Compound  System  Functional  Remark  Relative energy of the upright or heaped isomer with respect to the flat-lying isomer [eV]
Zn_4 adsorbed on pristine β-Si3N4(0001)  not reacted with the substrate  rev-vdW-DF2  the same calculation in r2SCAN+rVV10 missed its lab check; the surface is metastable, as it has a lower form  0.18
2-atom gold cluster adsorbed on the α-cristobalite SiO2(101) surface bearing 2.4 trimethylsiloxy and 2.4 OH groups per nm²  not reacted with the substrate  rev-vdW-DF2  the same calculation in r2SCAN+rVV10 missed its lab check; may include a change of the surface itself; an atom lies within the surface  0.27
cluster of 6 magnesium atoms on hydroxylated monoclinic HfO2(-111) with terminal and bridging OH densities of 2.3 and 2.3 per nm²  not reacted with the substrate  rev-vdW-DF2  the same calculation in r2SCAN+rVV10 missed its lab check; the flat form isn't level  -0.27
a 3-atom Bi cluster on monolayer MoSe2  unreacted with the surface  rev-vdW-DF2  the same calculation in r2SCAN+rVV10 missed its lab check  1.21
a 3-atom Pt cluster on monolayer MoTe2  unreacted with the surface  DFT-PBEsol  the same calculation in r2SCAN+rVV10 missed its lab check  0.20
Re_6 cluster adsorbed on Cu(111)  not reacted with the substrate  DFT-PBEsol  the same calculation in r2SCAN+rVV10 missed its lab check; a larger cell may hold a lower, longer shape  0.00
TiC(100)-supported Pt_5 cluster (bare support)  not reacted with the substrate  r2SCAN+rVV10  this method missed its lab check; a larger cell may hold a lower, longer shape  -0.52
Re_3 adsorbed on pristine β-Mo2N(001)  not reacted with the substrate  DFT-PBEsol  the same calculation in r2SCAN+rVV10 missed its lab check; rests on an intact structure that is metastable against reacting with the surface; the heaped form may be barely stable, or a saddle  1.80